When the TaOF2 + F⁻ channel of DEA to gaseous TaOF3 is calculated with PBE0-D3(BJ)//ωB97X-D3(BJ) (remark: not checked against measurements), the thermodynamic threshold (T = 0 K) is 3.20 eV.
We ran ωB97M-V//ωB97X-D3(BJ) on the gas-phase dissociative electron attachment e⁻ + AlH2(NMe2) → AlH2⁻ + NMe2 (remark: not checked against measurements) and found that its thermodynamic threshold (T = 0 K) is 3.01 eV.
When the gas-phase dissociative ionization e⁻ + BCl(NMe2)2 → BCl(NMe2) + NMe2⁺ + 2 e⁻ is calculated with B2GP-PLYP-D3(BJ)//ωB97X-D3(BJ) (remark: not checked against measurements; a ground state's spin is unsure; the ion is taken intact, though it has a lower isomer), the thermodynamic threshold (T = 0 K) is 13.52 eV.
We ran ωB97M-V//ωB97X-D3(BJ) on the gas-phase dissociative electron attachment e⁻ + C2H5 → C2H4 + H⁻ (parent molecule: ethyl radical) (remark: not checked against measurements) and found that its thermodynamic threshold (T = 0 K) is 0.77 eV.
When the gas-phase dissociative electron attachment e⁻ + SiEt(NMe2)3 → Si(NMe2)3 + C2H5⁻ is calculated with r2SCAN-D4//ωB97X-D3(BJ) (remark: not checked against measurements), the thermodynamic threshold (T = 0 K) is 3.78 eV.
We ran B2GP-PLYP-D3(BJ)//ωB97X-D3(BJ) on the gas-phase dissociative electron attachment e⁻ + SiCl4(PMe3) → SiCl4⁻ + PMe3 (remark: not checked against measurements) and found that its thermodynamic threshold (T = 0 K) is -0.41 eV.
We ran B2GP-PLYP-D3(BJ)//ωB97X-D3(BJ) on the gas-phase dissociative ionization e⁻ + SbCl2 → SbCl + Cl⁺ + 2 e⁻ (remark: not checked against measurements) and found that its thermodynamic threshold (T = 0 K) is 16.05 eV.
We ran r2SCAN-D4//ωB97X-D3(BJ) on the gas-phase dissociative electron attachment e⁻ + LaCl2(SMe) → LaCl(SMe)⁻ + Cl (remark: not checked against measurements) and found that its thermodynamic threshold (T = 0 K) is 4.28 eV.
When the gas-phase ion-pair formation e⁻ + SiCpH → SiCp⁺ + H⁻ + e⁻ is calculated with CCSD(T)//ωB97X-D3(BJ) (remark: not checked against measurements), the thermodynamic threshold (T = 0 K) is 7.35 eV.
When the gas-phase dissociative ionization e⁻ + BMe2(NHtBu) → BMe(NHtBu)⁺ + CH3 + 2 e⁻ is calculated with PBE0-D3(BJ)//ωB97X-D3(BJ) (remark: not checked against measurements), the thermodynamic threshold (T = 0 K) is 9.77 eV.
When the gas-phase dissociative ionization e⁻ + ZnEt2(AsH3) → ZnEt(AsH3)⁺ + C2H5 + 2 e⁻ is calculated with B2GP-PLYP-D3(BJ)//ωB97X-D3(BJ) (remark: not checked against measurements), the thermodynamic threshold (T = 0 K) is 8.13 eV.
When the gas-phase DEA reaction VOF + e⁻ → VO⁻ + F is calculated with ωB97M-V//ωB97X-D3(BJ) (remark: not checked against measurements), the thermodynamic threshold (T = 0 K) is 4.64 eV.
When the gas-phase dissociative ionization e⁻ + MeSO3H → CH3SO2⁺ + OH + 2 e⁻ (parent molecule: methanesulfonic acid) is calculated with B2GP-PLYP-D3(BJ)//ωB97X-D3(BJ) (remark: not checked against measurements), the thermodynamic threshold (T = 0 K) is 12.38 eV.
When the gas-phase ion-pair formation e⁻ + TiCl3(StBu) → TiCl3⁻ + StBu⁺ (rearranged) + e⁻ is calculated with PBE0-D3(BJ)//ωB97X-D3(BJ) (remark: not checked against measurements), the thermodynamic threshold (T = 0 K) is 6.97 eV.
When the gas-phase ion-pair formation e⁻ + SeH(OEt) → Se(OEt)⁺ + H⁻ + e⁻ is calculated with r2SCAN-D4//ωB97X-D3(BJ) (remark: not checked against measurements), the thermodynamic threshold (T = 0 K) is 10.65 eV.
We ran PBE0-D3(BJ)//ωB97X-D3(BJ) on the gas-phase dissociative ionization e⁻ + BMe2(CH2tBu) → BMe(CH2tBu)⁺ + CH3 + 2 e⁻ (remark: not checked against measurements) and found that its thermodynamic threshold (T = 0 K) is 9.96 eV.
When the gas-phase ion-pair formation e⁻ + RuBr2(CO)4 → RuBr2(CO)3⁻ + CO⁺ + e⁻ is calculated with r2SCAN-D4//ωB97X-D3(BJ) (remark: not checked against measurements), the thermodynamic threshold (T = 0 K) is 12.15 eV.
We ran r2SCAN-D4//ωB97X-D3(BJ) on the gas-phase DEA reaction ZrClBr3 + e⁻ → ZrClBr2⁻ + Br (remark: not checked against measurements; a ground state's spin is unsure) and found that its thermodynamic threshold (T = 0 K) is 2.85 eV.
We ran PBE0-D3(BJ)//ωB97X-D3(BJ) on the gas-phase dissociative ionization e⁻ + AlH(OMe) → AlH + OCH3⁺ (rearranged) + 2 e⁻ (remark: not checked against measurements) and found that its thermodynamic threshold (T = 0 K) is 10.74 eV.
When the gas-phase dissociative ionization e⁻ + AlH2(NMe2) → AlH2⁺ + NMe2 + 2 e⁻ is calculated with r2SCAN-D4//ωB97X-D3(BJ) (remark: not checked against measurements), the thermodynamic threshold (T = 0 K) is 11.05 eV.
We ran r2SCAN-D4//ωB97X-D3(BJ) on the gas-phase electron-impact dissociative ionization e + NbF5(PH3) → NbF5⁺ + PH3 + 2e (remark: not checked against measurements) and found that its thermodynamic threshold (T = 0 K) is 13.68 eV.
We ran r2SCAN-D4//ωB97X-D3(BJ) on the gas-phase dissociative electron attachment e⁻ + SiEtF → SiEt⁻ + F (remark: not checked against measurements) and found that its thermodynamic threshold (T = 0 K) is 5.12 eV.
We ran r2SCAN-D4//ωB97X-D3(BJ) on the gas-phase ion-pair formation e⁻ + Hf(NMe2)(OH) → Hf(OH)⁺ + NMe2⁻ + e⁻ (remark: not checked against measurements) and found that its thermodynamic threshold (T = 0 K) is 9.61 eV.
When the CHCl + Br⁻ channel of DEA to gaseous CHClBr is calculated with ωB97M-V//ωB97X-D3(BJ) (remark: not checked against measurements; a ground state's spin is unsure), the thermodynamic threshold (T = 0 K) is -0.37 eV.
When the gas-phase dissociative ionization e⁻ + isoprene → CH2CHC(CH2)2⁺ (rearranged) + H + 2 e⁻ (parent molecule: 2-methyl-1,3-butadiene) is calculated with B2GP-PLYP-D3(BJ)//ωB97X-D3(BJ) (remark: this method's mean absolute error is over its lab check's limit), the thermodynamic threshold (T = 0 K) is 11.68 eV.
We ran ωB97M-V//ωB97X-D3(BJ) on dissociative electron attachment to gas-phase Ni(NH3) giving Ni⁻ + NH3 (remark: not checked against measurements; a ground state's spin is unsure; spin-contaminated) and found that its thermodynamic threshold (T = 0 K) is -0.35 eV.
When the gas-phase dissociative electron attachment e⁻ + Ru(NMe2)2 → Ru(NMe2) + NMe2⁻ is calculated with B2GP-PLYP-D3(BJ)//ωB97X-D3(BJ) (remark: not checked against measurements), the thermodynamic threshold (T = 0 K) is 2.56 eV.
We ran ωB97M-V//ωB97X-D3(BJ) on the gas-phase dissociative ionization e⁻ + SiHCl2Br → SiHCl2⁺ + Br + 2 e⁻ (remark: not checked against measurements) and found that its thermodynamic threshold (T = 0 K) is 11.64 eV.
When the gas-phase electron-impact dissociative ionization e + SeO(OH)2 → SeO(OH)⁺ + OH + 2e is calculated with ωB97M-V//ωB97X-D3(BJ) (remark: not checked against measurements), the thermodynamic threshold (T = 0 K) is 11.88 eV.
We ran r2SCAN-D4//ωB97X-D3(BJ) on the gas-phase dissociative electron attachment e⁻ + Ga(CF3)3 → Ga(CF3)2 + CF3⁻ (remark: not checked against measurements) and found that its thermodynamic threshold (T = 0 K) is 1.19 eV.
When the gas-phase dissociative ionization e⁻ + Zr(NMe2)(OH)2 → Zr(NMe2)(OH)⁺ + OH + 2 e⁻ is calculated with CCSD(T)//ωB97X-D3(BJ) (remark: not checked against measurements), the thermodynamic threshold (T = 0 K) is 11.45 eV.
When the gas-phase dissociative electron attachment e⁻ + SiH(OH)3 → SiH(OH)2 + OH⁻ is calculated with B2GP-PLYP-D3(BJ)//ωB97X-D3(BJ) (remark: not checked against measurements), the thermodynamic threshold (T = 0 K) is 4.00 eV.